First-principles data

CuRh<sub>2</sub>Ta (space group Fm-3m, cubic) by DFT-r2SCAN → density of states at the Fermi energy including spin-orbit interaction 0.22 per eV per atom, cohesive energy including spin-orbit coupling 5.98 eV per atom
GeMg<sub>2</sub>RhSi (space group C2/m, monoclinic) by DFT-r2SCAN → ħω_p (intraband, unscreened) 4.01 eV, lowest bare plasma energy over all polarisations 2.96 eV, energy of the lowest plasmon mode 16.80 eV, solar absorptance of an opaque sample 45 %, VLT (10 nm film) 32 %, hyperbolic window width 0.00 eV
Cu<sub>2</sub>Fe<sub>3</sub>NbO<sub>24</sub>P<sub>6</sub> (space group P1, triclinic) by r2SCAN+U → N<sub>V</sub> (300 K) 3e+20 cm^-3, energy separation to the next valence band of the same spin 0.40 eV, magnitude of the VBM offset between spin channels 0.35 eV
La2Pt3AgSi4 (space group P-4m2) by DFT-r2SCAN → formation energy per atom -1.02 eV per atom
AuGa<sub>4</sub>Pd<sub>2</sub> (space group C2/m, monoclinic) by DFT-r2SCAN → interband imaginary permittivity ε″ at 0.5 eV 65, interband imaginary permittivity ε″ at 0.75 eV 43, interband imaginary permittivity ε″ at 1 eV 30, interband imaginary permittivity ε″ at 1.25 eV 19, interband imaginary permittivity ε″ at 1.5 eV 15, interband imaginary permittivity ε″ at 2 eV 12
Li4RhIn (space group P21/m) by DFT-r2SCAN → hyperbolic window width 0.00 eV, average interband contribution to Im(ε) in the 800–2500 nm range 31
O<sub>4</sub>PuSc (space group R-3m, rhombohedral) by r2SCAN+U → nearest-neighbour bond length d(Pu–O) 2.09 Å, nearest-neighbour bond length d(Sc–O) 2.13 Å
Cu<sub>4</sub>YZn (space group F-43m, cubic) by DFT-r2SCAN → formation energy per atom -0.23 eV per atom
CrP<sub>2</sub>V (space group Pmc2<sub>1</sub>, orthorhombic) by DFT-r2SCAN → shear modulus 100 GPa, elastic modulus (E) 228 GPa, Poisson's ratio 0.13, density 4.84 g cm⁻³, incompressibility K 103 GPa, universal elastic anisotropy index 0.57
Cs2Pu2O7 (space group C2/m) by r2SCAN+U → average volume per atom 19.2 Å3/atom
LuNiO3 (space group P21/c) by r2SCAN+U shifted to the HSE06 gap → refractive index approximately perpendicular to (001) at a wavelength of 589 nm 2.42, n<sub>b</sub>(589 nm) 2.58, RI at 589 nm (vibration direction 9° from a) 2.70
ErRb<sub>2</sub>S<sub>4</sub>Sm (space group P2/m, monoclinic) by r2SCAN+rVV10 → electron m* (∥ b) 0.48 m_0, electron effective mass in a direction tilted 5 degrees from the a axis 0.54 m_0, electron effective mass along a direction 5° from the reciprocal axis c* 0.71 m_0
Cs4Mg2PbSn (space group Amm2) by DFT-r2SCAN → number of electrons in occupied 5s states per Sn atom 1.8, Sn 5s-band center vs. VBM (occupied states) -6.34 eV, number of electrons in occupied 5p states per Sn atom 4.1, Sn 5p-band center vs. VBM (occupied states) -0.71 eV
SrCoOSe (space group P63mc) by DFT-r2SCAN → band gap pressure coefficient -24.5 meV/GPa, calculated volumetric deformation potential of the energy gap 1.54 eV, calculated direct-gap volume deformation potential a<sub>V</sub> 1.34 eV, normalized volume derivative of the magnetic moment, (V/M)(dM/dV) 0.18, incompressibility K 62.7 GPa
zinc-blende GaP (space group F-43m) by DFT-r2SCAN → m<sub>e</sub>* 0.34 m_0 [lab value: electron mass = 0.34 m_e (minimum on [100] axis, liquid-helium temperature)]
AlF<sub>5</sub>Mg (space group Immm, orthorhombic) by DFT-r2SCAN → C<sub>44</sub> 17.3 GPa, C<sub>55</sub> 43.8 GPa, C<sub>66</sub> 35.9 GPa